Within harmonic transition-state theory on rev-vdW-DF2, the reaction Hf(NH2)CpCl2* + H* → Hf(NH2)CpCl* + HCl* on Hf/N-terminated HfN(100) (remark: this method missed its lab check on barriers; freeing the products takes more than this barrier; only an estimate, as no saddle converged; a reactant or product has no intact minimum) is found to have a log₁₀(k1/s⁻¹), forward step, per site with θ = 1 for each adsorbed reactant, T = 200 °C of -9.8, a log₁₀(k1/s⁻¹), forward step, per site with θ = 1 for each adsorbed reactant, T = 300 °C of -5.7 and a log₁₀(k1/s⁻¹), forward step, per site with θ = 1 for each adsorbed reactant, T = 400 °C of -2.8. Osmium on the gallium site in alpha-GaN (charge +2, spin 1/2, about Cs symmetry, nucleus: Ga with 4 N at 1.91 to 2.05 Å, 3.21 Å from the atom with the most spin, mean of 2 alike) was studied in PBEsol on HSE06 geometries (remark: the isotropic part lacks core polarization), where its A_iso(⁶⁹Ga) equals 56.3 MHz and its b(⁶⁹Ga) (axial hf term, A∥ = a + 2b) equals 6.81 MHz. one Sn atom on free-standing monolayer 1H-MoSe2 with O in place of one Se of the upper face was studied in HSE06+rVV10 on r²SCAN+rVV10 geometries (remark: not checked against measurements; assumes that the spin changes freely), where its ΔE‡ for downward passage through the sheet, relative to the landing site on the upper face equals 3.80 eV and its penetration barrier from below, relative to the landing site equals 3.40 eV. Within DD-r²SCAN, the complex formed by a silicon-site vacancy and phosphorus on the silicon site in 4H-SiC (on the hexagonal site of Si and the quasi-cubic site of Si, net spin 2 μB at charge -1 and 1 μB at charge -2) is found to have a (−1/−2) defect level above the top of the valence band of 2.49 eV and a (−1/−2) defect level below the bottom of the conduction band of 1.01 eV. The band of the Si-O stretch of OH bonded to Hf and Si (one mode per cell) at the reacting site after the step Ge-O-H* + HfCl4 → Ge-O-HfCl3* + HCl (earlier: GeCl4 binds at O-H and loses Cl as HCl, then H2O replaces the grafted group's Cl with OH, releasing HCl (three times)) on low-cristobalite SiO2(101) (single-silanol coverage: 4.9 nm⁻²) (1.6 nm² cell) was studied in r²SCAN+rVV10 (remark: the product may have lower forms), where its average length of the stretching bonds equals 1.694 Å and its Cartesian interatomic force constant along the bond equals 16.2 eV/Å². Within r²SCAN+rVV10//rev-vdW-DF2, H abstraction from adsorbed AlH3(N(CH3)3) to give adsorbed AlH2(N(CH3)3) and adsorbed H on Mo(110) with 8.0 Cl nm⁻² preadsorbed (1.12 nm² cell) (remark: the same calculation in rev-vdW-DF2 missed its lab check on clean surfaces' barriers; the barrier may be too high, as the path starts above the reactants' lowest state; the saddle has no imaginary mode on a rigid slab; the layer rearranges into a higher form than its reference, and a lower one may exist) is found to have a transition-state energy relative to the gas-phase reactant of -1.57 eV and an ETS(covered) − ETS(clean), both relative to the gas phase of 2.31 eV. An added Ni atom in CoSi2 (Fm-3m) (having taken the site of one Co, which it pushed off) was studied in RPBE + defect scattering theory (remark: not checked against measurements; less reliable, as a host atom has left its site), where its residual resistivity per atomic percent in the dilute limit equals 7.36 μΩ cm per at.%. An O atom (bonded to 1 Ga and 3 Zn; 3.77 Å from the defect) at an O vacancy (charge +2; the missing O was bonded to 1 Ga and 2 Zn; nearest metals Zn at 2.1 Å, Zn at 2.1 Å, Ga at 2.5 Å, Zn at 2.9 Å and Zn at 3.3 Å) in amorphous Ga-Zn mixed oxide with a molar Ga-to-Zn ratio of 1:2 was studied in r2SCAN meta-GGA (remark: such values missed their lab check; a learned potential made the glass; includes a lasting rearrangement of the glass), where its oxygen-17 quadrupolar coupling C_Q equals -2.80 MHz and its ηQ equals 0.72. Within r2SCAN meta-GGA, F-doped amorphous In-Ga-O (one F_O, In:Ga = 1:5) (at an O site originally bonded to Ga at 1.84 Å, Ga at 1.90 Å, Ga at 1.98 Å) (remark: a learned potential made the glass; not checked against measurements; one site in one model) is found to have a Fermi level, counted upwards from the conduction band minimum, at which the ion takes two electrons and parts into a neutral O vacancy and a distant ion (charge +1) of 0.63 eV. Within DD-r²SCAN, the complex formed by calcium on the hafnium site and carbon on the oxygen site in monoclinic HfO2 (in its lowest form at each charge) (remark: the pair may not be bound; its two charges lie on unlike sites or axes; not checked against measurements) is found to have a (−1/−3) defect level above the top of the valence band of 4.21 eV, a dε(-1/-3)/dP, referenced to the VBM of 20 meV/GPa and a pressure dependence of the (-1/-3) level depth below EC, d(EC − ET)/dP of -12 meV/GPa. The complex formed by a gallium antisite on the arsenic site and a gallium antisite on the arsenic site in zinc-blende GaAs (charge 0, spin 1, about Cs symmetry) was studied in PBEsol on HSE06 geometries (remark: the ground state is unsure; not a gapped ground state in this method), where its summed spin population Σρ(As) equals 0.88 electrons and its summed spin population Σρ(Ga) equals 1.12 electrons. Within optB86b-vdW on r²SCAN geometries, beryllium on the tantalum site in Ta5N6 (P63/mcm) (the lowest of the inequivalent sites) (remark: not checked against measurements) is found to have a dissolution energy of Be with elemental bulk Be and Ta as reference states of 0.19 eV. atomic F adsorbed on Ru(0001) precovered with 11.8 F per nm² (1.02 nm² cell) was studied in rev-vdW-DF2 (remark: this method missed its lab check on clean surfaces), where its adsorption energy, with more negative values meaning stronger binding equals -3.36 eV and its adsorption energy penalty vs. the clean surface (positive = weaker binding) equals 0.92 eV. diffusion of Zr along the Ru(0001)–TiN(111) coincidence boundary, TiN being Ti-terminated (matched at 16:13 surface cells, rotated by 13.9°, TiN strained by 0.3% and 0.3%) was studied in DFT (PBEsol) (remark: the same calculation in r2SCAN missed its lab check; an idealized interface), where its activation energy Q for diffusion parallel to [2-1-10], incl. any defect formation equals 4.12 eV, its activation energy Q for diffusion parallel to [01-10], incl. any defect formation equals 4.12 eV, its activation energy in the easiest direction minus the bulk value equals -0.90 eV and its activation energy in the easiest direction minus the bulk value, plus the segregation energy equals -1.22 eV. Within r²SCAN+rVV10, a C atom (bonded to 2 H, O and C; one of 4 alike) of intact adsorbed Si(OEt)4 on bare Ge(100), with buckled dimers (p(2×2)) (coverage 0.78 per nm²) is found to have a minimum C–H bond length of 1.09 Å, a distance from C to its farthest bonded H neighbor of 1.10 Å, a C-O bond distance of 1.44 Å, a bond distance R(C–C) of 1.51 Å and a z coordinate relative to the highest non-hydrogen atom of the slab without adsorbate of 3.3 Å. The complex formed by interstitial vanadium and substitutional gold in diamond cubic Si (Fd-3m) (in its lowest form at each charge) was studied in r2SCAN meta-GGA (remark: the spin is unsure), where its min eig(Pij), elastic dipole tensor, q = +1, EF − E_VBM = 0 (positive for expansion) equals 2.9 eV, its median eigenvalue of Pij for q = +1 and EF = Ev (positive = lattice expansion) equals 3.1 eV and its highest elastic dipole principal value for the defect with charge +1, Fermi level at the top of the valence band (expansion positive) equals 11.3 eV. gaseous Co(OAc)3 (name: tris(acetato)cobalt) was studied in ωB97M-V//ωB97X-D3(BJ) (remark: not checked against measurements; spin-contaminated), where its E(neutral) − E(anion) with both at the neutral equilibrium geometry equals 1.04 eV. A free-standing 0.87 nm diameter [110] nanowire of Mo3Si (Pm-3n) (28 atoms per repeat, as Mo21Si7) was studied in r2SCAN meta-GGA, where its bond deficit of the ideal cut normalised to the bulk bond count (r_cut = 3.28 Å) equals 32 % and its proportion of under-coordinated atoms in the unrelaxed, as-cut geometry equals 82 %. the Σ5 (210)[001] symmetric tilt GB in CsCl-type RuAl with Mn on Al sites (2.51 solute atoms per nm²) was studied in LDA + Landauer transport (remark: the same calculation in r2SCAN missed its lab check on pure metals' clean boundaries; what a magnetic solute adds depends strongly on the functional; may not be converged), where its spin-resolved specific resistance (spin up) equals 3.78 fΩ m² and its specific resistance for spin-down electrons equals 3.78 fΩ m². Within HSE06 hybrid DFT, the complex formed by an indium-site vacancy and nitrogen on the oxygen site in ZnGaInO4 (P2/m) (Ga and Zn ordered in rows, charge +1, spin 1/2, on the In site with 6 O at a mean 2.19 Å and the O site with 1 Ga and 3 In at a mean 2.15 Å, about C1 symmetry) is found to have a summed spin population Σρ(Ga) of 0.00 electrons, a summed spin population Σρ(In) of 0.02 electrons, a summed spin population Σρ(N) of 0.71 electrons, a summed spin population Σρ(O) of 0.27 electrons and a summed spin population Σρ(Zn) of 0.00 electrons. Within r²SCAN with semicore states, a Zn atom (bonded to 4 O at 1.98 to 2.13 Å) in amorphous In-Zn mixed oxide with a molar In-to-Zn ratio of 1:5 (defect-free, quenched sample 5) (remark: such values missed their lab check; a learned potential made the glass) is found to have a ⁶⁷Zn quadrupolar coupling constant C_Q of 12.5 MHz. Within HSE06 hybrid DFT, interstitial ruthenium in rhombohedral TiBaO3 (R3m) (remark: a lower state may be missing; this method missed its lab check on levels) is found to have a zero-phonon energy for hole capture at a centre of charge +2 of 2.13 eV, a reorganization energy for hole capture by the q = +2 defect of 1.15 eV, a mean phonon energy of the q → q + 1 hole-capture transition with q = +2 of 60 meV, a S (Huang–Rhys, lower bound) for h⁺ capture at q = +2 of 19.1, a classical barrier for nonradiative hole capture in charge state +2 of 0.21 eV and an emission maximum assuming radiative hole capture by a center of charge +2 of 0.99 eV. Within optB86b-vdW on r²SCAN geometries, antimony on the nitrogen site in Ta4N5 (I4/m) (the lowest of the inequivalent sites) (remark: not checked against measurements) is found to have a solution energy of Sb relative to bulk Sb and N2 of 7.59 eV. Within rev-vdW-DF2, outward P diffusion at the Si-terminated h-MoSi2(10-11) surface (1.4 P atoms/nm², from its most stable site up to 2.15 Å deep to that on the surface) (remark: not checked against measurements; a host atom moved far off its site; metastable, as a structure with a displaced host atom lies over 1 eV lower; the saddle leads to a state with a displaced host atom) is found to have an energy barrier for the entire pathway, neglecting zero-point vibrational energy of 0.70 eV, a zero-point energy correction to the barrier of -0.02 eV and an attempt frequency at 300 °C of 6.5e+12 s⁻¹. gaseous TiCl2(NEtMe) (name: dichloro(ethylmethylamido)titanium) was studied in CCSD(T)//ωB97X-D3(BJ) (remark: not checked against measurements), where its adiabatic ionization potential with rearrangement of the cation equals 7.19 eV, its E(neutral) − E(anion) with both at the neutral equilibrium geometry equals 0.69 eV, its EA_ad equals 1.11 eV and its vertical electron detachment energy of the anion equals 1.64 eV. Within r2SCAN meta-GGA, an H atom (of a hydroxyl; nearest O at 0.965 and 2.16 Å; its O has In at 2.08 Å (which has 5 O), Ga at 2.13 Å (5 O), In at 2.36 Å (6 O)) at interstitial H (charge -1; as a hydroxyl; nearest metals Ga at 2.5 Å, Ga at 2.7 Å, In at 2.7 Å, In at 2.7 Å and Zn at 2.8 Å) in amorphous In-Ga-Zn oxide (In:Ga:Zn = 1:4:1) (remark: such values missed their lab check, which had only other elements; a learned potential made the glass; metals trap two of the electrons, and in HSE06 such forms are almost never as stable as charge +1; includes a lasting rearrangement of the glass) is found to have a ²H QCC (C_Q) of 0.296 MHz and a ηQ of 0.03. Within BEEF-vdW on rescaled rev-vdW-DF2 geometries, the Al-terminated NiAl(100) slab with H substituted at one Al site 5.7 Å below the surface (H sits at the side of the vacancy, whose formation is included) (remark: the same calculation in rev-vdW-DF2 missed its lab check on pure metals; the clean slab may be magnetic) is found to have an E_f(H_Al) with μ_H = ½ E(H2, g) and μ_Al from bulk Al of 2.79 eV. A Zn atom (bonded to 4 O; 2.53 Å from the defect) at interstitial H (charge +1; as a hydroxyl; nearest metals Zn at 2.5 Å, In at 2.6 Å, In at 2.7 Å, In at 2.9 Å and In at 3.1 Å) in amorphous In-Zn oxide (In:Zn = 5:1) was studied in LAK on r²SCAN geometries (remark: such values missed their lab check; a learned potential made the glass), where its ⁶⁷Zn quadrupolar coupling constant C_Q equals 36.7 MHz. Within optB88-vdW//rev-vdW-DF2, SiH2N(CH3)2* → SiHN(CH3)2* + H* on Si/Ti-terminated Ti5Si3(0001) (remark: not checked against measurements; the program warned about an electronic state) is found to have an energy of reaction with all species adsorbed separately of -0.73 eV. the gas-phase protolysis SiH2Br2 + H2 → SiH3Br + HBr was studied in ωB97X-D3(BJ), where its length of the new silicon–hydrogen bond in the first reaction product equals 1.48 Å, its Mayer bond index for the Si-H bond formed in the first product equals 0.95, its Hirshfeld charge of Si in the first product equals 0.31 e, its new H–Br bond length in the second product equals 1.42 Å and its Mayer bond order of the new H-Br bond in the second product equals 0.99. Within LAK on r²SCAN geometries, a Zn atom (bonded to 4 O; 3.91 Å from the defect) at an O vacancy (charge 0; the missing O was bonded to 2 Ga and 1 Zn; nearest metals Zn at 1.6 Å, Ga at 1.7 Å, Ga at 2.4 Å, Ga at 3.1 Å and Ga at 3.2 Å) in amorphous Ga-Zn oxide (Ga:Zn = 2:1) (remark: such values missed their lab check; a learned potential made the glass) is found to have a ⁶⁷Zn quadrupolar coupling constant C_Q of -24.1 MHz. the reaction of RhClI2 with HI to form RhI3 and HCl in the gas phase was studied in transition-state theory with Eckart tunneling on ωB97M-V//ωB97X-D3(BJ) (remark: this method missed its lab check on rates; a ground state's spin is unsure; overstated, as the saddle lies below the reactants), where its log10 of the fraction of collisions leading to reaction at 100 °C (high-pressure limit) equals -0.5, its log10 of the fraction of collisions leading to reaction at 200 °C (high-pressure limit) equals -1.2, its log10 of the fraction of collisions leading to reaction at 300 °C (high-pressure limit) equals -1.7 and its log10 of the fraction of collisions leading to reaction at 400 °C (high-pressure limit) equals -2.0.